Simulation summary

4H-SiC in P63mc, vacancy of C next to interstitial H, 4H polytype, charge -1, C1 symmetry, local vibrational mode: the highest of 2, an asymmetric Si-H-Si stretch / r²SCAN (remark: rough, as the stretch pulls hard on its neighbours) / harmonic frequency shift on replacing the defect's hydrogen with deuterium -469.4 cm⁻¹ / H/D wavenumber ratio in the harmonic approximation on deuteration of the defect 1.389
a-InGaZnO₄ cooled at a rate of 270 × 10¹² K/s, Ga atom (bonded to 5 O; 3.47 Å from the defect) at an O vacancy (charge 0; the missing O was bonded to 2 In and 2 Zn; nearest metals Zn at 1.5 Å, Zn at 1.9 Å, In at 1.9 Å, In at 2.4 Å and Ga at 3.5 Å) / r²SCAN (remark: such values missed their lab check; a learned potential made the glass) / ⁷¹Ga C_Q 22.8 MHz / electric-field-gradient (EFG) asymmetry η 0.86
surface reaction CH₃C_ads → CH₃_ads + C_ads at the Hf/N-terminated (100) surface of HfN / harmonic transition-state theory on rev-vdW-DF2 (remark: this method missed its lab check on barriers; the program warned about an electronic state) / log10 of the rate constant of the forward reaction in s⁻¹ at 200 °C -0.5 / log10 of the rate constant of the forward reaction in s⁻¹ at 300 °C 2.0 / log10 of the rate constant of the forward reaction in s⁻¹ at 400 °C 3.7 / common logarithm of the rate constant of the back reaction in s⁻¹ per site, at 300 °C and unit coverages -1.1
amorphous In-Ga-Zn-O (In:Ga:Zn = 1:1:2), O atom (bonded to 4 Zn at 1.93 to 2.08 Å), no defects, quench #5 / LAK on r2SCAN geometries (remark: such values missed their lab check; a learned potential made the glass) / ¹⁷O NMR quadrupolar coupling parameter C_Q 1.59 MHz